DFT results

formula	case	functional	remark	ML thickness (top atom of uncoated substrate to top atom of film, leaving out H) [Å]
clean rutile TiO2(110)	ordered monolayer of the carboxylic acid C12H22O2 (R-COOH → RCOO* + H*, R = undec-10-enyl, H* on a surface anion), coverage 2.61 molecules nm⁻², 1 per surface cell	rev-vdW-DF2	this kind of calculation missed its lab check; sensitive to the slab's thickness	8.0
bare Ta(110) substrate	ordered monolayer of the alkyne C20H38 (R-C≡CH → RCC* + ½ H2, R = octadecyl), coverage 3.72 molecules nm⁻², 2 per surface cell	rev-vdW-DF2	this kind of calculation missed its lab check	17.3